| Formula | Space group | System | Theory | Remark | Result |
|---|---|---|---|---|---|
| Cs2K2HgSb2(11-20) | R-3m, rhombohedral | 12.2 Å slab | hybrid DFT (HSE06) | - | computed band gap 1.1 eV |
| YSbS3(010) | P2_1/m, monoclinic | 12.2 Å slab | hybrid DFT (HSE06) | - | electron affinity 3.2 eV |
| Cu3Sn | P6_3/mmc, hexagonal | point defect Y_Sn, 1 out of 6 | r2SCAN+SOC | - | density of states within about 0.4 eV of the Fermi level 0.285 states/eV per atom |
| Sr2Zn3O5(010) | Immm, orthorhombic | 6.3 Å slab | r2SCAN+D3(BJ) | - | ionization energy 4.5 eV |
| Co3Al4 | R-3m | (0001) surface, 6.4 Å film | WC | - | density of states within about 0.2 eV of the Fermi level 0.659 states/eV per atom |
| LaPd2Ga(11-20) | R-3m, rhombohedral | 8.8 Å slab | WC | doubtful: it includes the strain energy of another functional's geometry | surface energy 1.2 J/m2 |
| TaMo3C2N2(11-20) | P-6m2, hexagonal | 5.8 Å slab | DFT-PBEsol | - | surface energy 3.2 J/m2 |
| NaNiAsO4 | P-1 | neutral O interstitial, 42-atom cell | DFT (LDA) | - | computed widest gap near the Fermi level 0.554 eV; computed gap between filled and empty levels 0.554 eV |
| Ti3Ta2C4 | C2/m | (001) surface, 13.0 Å film | DFT-PBEsol | - | computed band gap 0.0 eV |
| SrPd2GaSn | P4/nmm, tetragonal | - | DFT-PBEsol | - | volume 21 Å³/atom |
| LiScPb2O6 | R3 | In substituting for Pb (site 1 of 2), 12.5% In | hybrid DFT (HSE06) | doubtful: the cells may be in different spin or electronic states, so their differences needn't come from the stated change | computed widest gap near the Fermi level 1.877 eV; computed gap between filled and empty levels 0.000 eV |
| CsScS2 | R3m, rhombohedral | - | DFT (r2SCAN) | - | volume 26 Å³/atom |